Simulation summary

[LAK on r²SCAN geometries] amorphous InGaZnO4 of low density (4.75 g/cm³), O atom (bonded to 2 Ga and 1 Zn; 3.77 Å from the defect) at an O vacancy holding one H (charge +1; as H on metal; the missing O was bonded to 2 In and 1 Zn; nearest metals In at 2.1 Å, Zn at 2.5 Å, In at 2.6 Å, Zn at 2.9 Å and Zn at 3.7 Å) (remark: such values missed their lab check; a learned potential made the glass): ¹⁷O quadrupole coupling constant (C_Q) = 4.22 MHz